{"formula": "barium strontium bismuth oxide Ba₂Sr₄Bi₃O₂", "sg": "I4/mmm, tetragonal", "case": "(1 0 0)-oriented surface, 7.6 Å thick layer", "xc": "DFT-PBEsol", "E_vac − EF [eV]": 3.0}
{"formula": "TiPo", "sg": "P63/mmc", "case": "(11-20) surface, 3.7 Å film", "xc": "r²SCAN+D3(BJ)+SOC", "E_vac − EF [eV]": 3.7}
{"formula": "Sr2CuGa", "sg": "R3m", "case": "(11-20) surface, 4.3 Å film", "xc": "DFT-PBEsol", "E_vac − EF [eV]": 2.9}
{"formula": "copper antimonide Cu₂Sb₃", "sg": "R-3c, rhombohedral", "case": "(10-11)-oriented surface, 8.4 Å thick layer", "xc": "DFT (LDA)", "E_vac − EF [eV]": 4.7}
{"formula": "barium calcium antimonide BaCaSb", "sg": "P4/nmm, tetragonal", "case": "(1 0 0)-oriented surface, 12.3 Å thick layer", "xc": "r²SCAN+D3(BJ)+SOC", "E_vac − EF [eV]": 2.7}
{"formula": "intermetallic Hf₂Ir(0 0 1) surface", "sg": "I4/mmm, tetragonal", "case": "10.4 Å thick layer", "xc": "DFT (LDA)", "E_vac − EF [eV]": 4.4}
{"formula": "TaNb2Mo3", "sg": "Pmma", "case": "(100) surface, 9.1 Å film", "xc": "DFT-HSE06", "E_vac − EF [eV]": 4.7}
{"formula": "intermetallic Ta₂Mo₉(1 0 0) surface", "sg": "P-1, triclinic", "case": "15.5 Å thick layer", "xc": "DFT-HSE06", "E_vac − EF [eV]": 4.1}